* tetragonal Ag$_3$Au$_4$Pd(100) surface (No. 139), 4.0 Å thick: r2SCAN meta-GGA (remark: doubtful) work function 4.87 eV
* cubic W$_5$V$_3$ (No. 229): MS2 density of states within about 0.4 eV of the Fermi level 0.646 states/eV per atom
* K5HBr4 (I4/mmm), (001) surface, 16.0 Å film: HSE06 hybrid DFT calculated band gap 4.02 eV
* triclinic ordered PbS$_{0.5}$Te$_{0.5}$ (No. 2): rev-vdW-DF2 calculated widest gap near the Fermi level 0.611 eV, calculated gap between filled and empty levels 0.611 eV